According to PET-MAD-S 1.6+D3(BJ) (machine-learned potential), SnTiBa2O6 (P4/mmm) (-1.5% biaxial strain in the (110) plane) has a strain energy per atom of 6.961 meV per atom and a half-trace of the in-plane stress tensor (compression negative) of -5.726 GPa. At the PET-MAD-S 1.6 (machine-learned potential) level, RuHfSr2O6 (P4/mbm) (+2% biaxial strain in the (001) plane, other dimensions held) shows a strain energy per atom of 11.63 meV per atom and a half-trace of the in-plane stress tensor (compression negative) of 6.963 GPa. At the DFT-r2SCAN level, CsRbZrF6 (P-3m1) (+0.75% uniaxial strain along [1-100]) shows a strain energy per atom of 0.020 meV per atom and a uniaxial stress (tension positive) of 0.251 GPa. At the PET-MAD-S 1.6 (machine-learned potential) level, ordered Zr0.5Ti0.5Se2 (I-4m2) (+1.5% uniaxial strain along [100]) shows a strain energy per atom of 2.940 meV per atom and a uniaxial stress (tension positive) of 2.550 GPa. At the PET-OMAD-S+D3(BJ) (machine-learned potential) level, CdZnO2 (P3m1) (-2.25% biaxial strain in the (0001) plane) shows a strain energy per atom of 6.807 meV per atom and a half-trace of the in-plane stress tensor (compression negative) of -3.606 GPa. According to optB86b-vdW, SnO (tin monoxide) (Pmn2_1) (+1.2% biaxial strain in the (010) plane) has a strain energy per atom of 1.042 meV per atom and a half-trace of the in-plane stress tensor (compression negative) of 0.887 GPa. According to DFT-PBE, Al2PAs (R3m) (+3% biaxial strain in the (0001) plane, other dimensions held) has a strain energy per atom of 21.56 meV per atom and a half-trace of the in-plane stress tensor (compression negative) of 4.875 GPa. At the SevenNet-0 (machine-learned potential) level, HfSiC2 (P63mc) (+1.5% biaxial strain in the (10-10) plane) shows a strain energy per atom of 5.163 meV per atom and a half-trace of the in-plane stress tensor (compression negative) of 4.292 GPa. At the PET-OMat-S (machine-learned potential) level, Sn2InAgLi4 (R-3m) (-1.5% uniaxial strain along [11-20]) shows a strain energy per atom of 0.179 meV per atom and a uniaxial stress (tension positive) of -0.075 GPa. According to PBE+D3(BJ), HgCd2S2Se (P3m1) (+0.8% biaxial strain in the (0001) plane) has a strain energy per atom of 0.880 meV per atom and a half-trace of the in-plane stress tensor (compression negative) of 0.658 GPa. At the DFT-PBE level, Cu2ZnSnS4 (CZTS) (I-4) (+1.5% uniaxial strain along [100]) shows a strain energy per atom of 0.669 meV per atom and a uniaxial stress (tension positive) of 0.757 GPa. According to PET-OMat-S (machine-learned potential), NbTiCrN3 (P-3m1) (+2.4% uniaxial strain along [0001]) has a strain energy per atom of 3.192 meV per atom and a uniaxial stress (tension positive) of 4.468 GPa. According to MACE-MPA-0 (machine-learned potential), NbRuO4 (Cmmm) (+1.5% shear strain between [100] and [010]) has a strain energy per atom of 0.226 meV per atom and a tangential stress of 0.420 GPa. According to rev-vdW-DF2, InSe (I4/mcm) (-3% uniaxial strain along [001]) has a strain energy per atom of 5.062 meV per atom and a uniaxial stress (tension positive) of -1.918 GPa. At the DFT-PBE level, Nb2AsP (Cm) (-1% uniaxial strain along [100]) shows a strain energy per atom of 0.908 meV per atom and a uniaxial stress (tension positive) of -1.580 GPa. At the DFT-PBEsol level, GaAsP2Se6 (P2_1) (-1% biaxial strain in the (100) plane) shows a strain energy per atom of 0.679 meV per atom and a half-trace of the in-plane stress tensor (compression negative) of -0.402 GPa. According to CHGNet 0.3.0 (machine-learned potential), ZrHf5N6 (P-62m) (+0.75% uniaxial strain along [0001]) has a strain energy per atom of 0.470 meV per atom and a uniaxial stress (tension positive) of 1.730 GPa. At the MACE-MPA-0 (machine-learned potential) level, tetragonal perovskite SRO (I4/mcm) (+2.4% uniaxial strain along [110], other dimensions held) shows a strain energy per atom of 5.070 meV per atom and a uniaxial stress (tension positive) of 5.223 GPa. At the DFT-PBE level, ordered Mg0.5Zn0.5O (Pmn2_1) (-2% uniaxial strain along [010]) shows a strain energy per atom of 2.007 meV per atom and a uniaxial stress (tension positive) of -2.381 GPa. At the DFT-PBEsol level, In4P2AsSb (P-4m2) (-1.5% biaxial strain in the (001) plane) shows a strain energy per atom of 3.164 meV per atom and a half-trace of the in-plane stress tensor (compression negative) of -1.204 GPa. At the MACE-MPA-0 (machine-learned potential) level, ordered Hg0.8Mg0.2Se0.2Te0.8 (I-4) (-1.5% uniaxial strain along [110]) shows a strain energy per atom of 0.741 meV per atom and a uniaxial stress (tension positive) of -0.443 GPa. At the EAM (force field) level, Al2Ni2CoTi (P3m1) (+1% biaxial strain in the (0001) plane) shows a strain energy per atom of 1.814 meV per atom and a half-trace of the in-plane stress tensor (compression negative) of 2.063 GPa. At the vdW-DF-cx level, YSc6InN8 (Cmmm) (+4.5% biaxial strain in the (001) plane) shows a strain energy per atom of 60.79 meV per atom and a half-trace of the in-plane stress tensor (compression negative) of 17.02 GPa. At the DFT-r2SCAN level, TiSiC2 (P3m1) (+2% biaxial strain in the (0001) plane) shows a strain energy per atom of 11.27 meV per atom and a half-trace of the in-plane stress tensor (compression negative) of 7.457 GPa.